DFT results

optB88-vdW on rev-vdW-DF2 geometries predicts that an ordered monolayer of the thiol C6H6S (R-SH → RS* + H*, R = phenyl, H* on a surface anion) on clean (110) facet of RuO2 (2.55 molecules per nm², 1 per cell) (remark: not checked against measurements; r2SCAN+rVV10's magnetism here may be an artefact; without spin, though the layer may be magnetic) has a reaction energy per molecule relative to the uncoated surface and gas-phase molecules (negative = favorable) of -2.74 eV. HSE06 gives Rh on Ga's site in InGaZnO4 (space group P2/m) (Ga and Zn ordered in rows, charge -1, spin 1/2, about Cs symmetry, nucleus: In with 6 O at 2.15 to 2.23 Å, 3.63 Å from the atom with the most spin, mean of 2 alike) a NQCC of ¹¹⁵In of 172 MHz, an asymmetry parameter η of 0.57 and a spin density integrated over the atom's Voronoi cell of 0.000 electrons.